Computed values

With HSE06, we obtain for VSnMgO3F3 in P21 (temperature: 300) (remark: without scattering by spins) a κ_L along the highest-κ_L direction (BTE, HSE06, 300 K) of 17.01 W m⁻¹ K⁻¹, a directionally averaged lattice thermal conductivity κ_L of the isotopically pure crystal at 300 K from the HSE06 phonon BTE of 9.89 W m⁻¹ K⁻¹, a BTE-calculated a-axis lattice thermal conductivity κ_L at T = 300 K at the HSE06 level of 4.59 W m⁻¹ K⁻¹, a b-axis lattice thermal conductivity at 300 K (HSE06, phonon BTE) of 7.74 W m⁻¹ K⁻¹ and a κ_L along c at 300 K (HSE06, phonon BTE) of 17.01 W m⁻¹ K⁻¹.
With DD-r2SCANH with spin-orbit coupling, we obtain for Mg2HfCN4 in P-3m1 a calculated band gap of 3.39 eV.
With r2SCAN+rVV10, we obtain for iron ditelluride in Pa-3 a ρ of 7.28 g/cm^3, an energy above the lowest-energy combination of other phases of 46 meV atom⁻¹, a cohesive energy per atom of 3.37 eV atom⁻¹ and an electronic density of states at the Fermi level N(E_F) of 0.56 per eV per atom. When FeTe2 (Pnnm) is measured, the cohesive energy is 3.02 eV per atom (atomization enthalpy at 298 K, from formation enthalpy). When FeTe2 (frohbergite, Pnnm) is measured, the density is 8.094 g/cm³ (X-ray).
Calculations on alpha-vanadium(V) oxide in Pmmn with r2SCAN+rVV10 yield a ρ of 3.50 g/cm^3, an energy above the lowest-energy combination of other phases of 13 meV atom⁻¹ and a cohesive energy per atom of 5.94 eV atom⁻¹. Measurements on it find a density of 3.357 g/cm³ (rhombic, 291 K) and a cohesive energy of 3802 kJ/mol (orthorhombic, atomization energy at 0 K).
With optB86b-vdW, we obtain for Li3ScTiV3Co5Ge5 in Cm a ΔH_f of -0.46 eV atom⁻¹.
With r2SCAN+rVV10, we obtain for LiSb2S4 in Fd-3m a ΔH_f of -0.48 eV atom⁻¹.
With r²SCAN, we obtain for Sn3Ca2RaTe3O18 in P312 a ρ of 5.69 g/cm^3, an energy above the lowest-energy combination of other phases of 0 meV atom⁻¹ and a cohesive energy per atom of 4.65 eV atom⁻¹.
With strained cells' levels (r2SCAN, without spin-orbit coupling), we obtain for Sn5Ag3P6 in I-43m (temperature: 900, bands: hse06, carriers: electrons, doping: 19) an electron DP constant of 2.1 eV.
With r²SCAN, we obtain for HZO in I-4m2 a V/N of 14.2 Å³ per atom.
Calculations on Sc4CO3 in Pm-3m with r²SCAN yield a ΔR between polarizations at 633 nm of 0 points, an imaginary part of the interband dielectric function averaged over 800–2500 nm of 11.1, a volume-normalized absorption cross-section of a small spherical particle in water, averaged over λ = 700–1350 nm of 12.7 μm² per μm³ and a volume-normalized absorption cross-section of a small spherical particle in water, averaged over λ = 400–700 nm of 35.6 μm² per μm³.
With r2SCAN+rVV10, we obtain for the (0001) face of Bi2CaTe4 in R-3m an IP of 5.76 eV.
With phonons alone in r2SCAN, at 300 K, we obtain for Sc2AsS in I41/amd (spin-orbit: if heavy) a phonon-limited electrical resistivity at 300 K (r2SCAN, including any spin-orbit correction) of 18.94 μΩ-cm and an electronic mean free path ℓ at T = 300 K from r²SCAN, with any spin–orbit coupling correction included of 7.8 nm.
Calculations on ReW2Ta7Sb2 in P-4m2 with r2SCAN+rVV10 yield a modulus of rigidity (G) of 101 GPa and a tensile modulus of 265 GPa.
With r2SCAN, from the optical spectrum, we obtain for Sc4SbSeI4 in P2/m a Drude plasma frequency of 2.52 eV.
Calculations on WTa9 in R-3m with r²SCAN yield a net magnetization of 0.00 Bohr magnetons per atom.
Calculations on triclinic niobium trisulfide with G0W0@r2SCAN, with spin-orbit coupling where it matters, at 300 K yield an electron DOS effective mass (G0W0) of 1.22 m₀.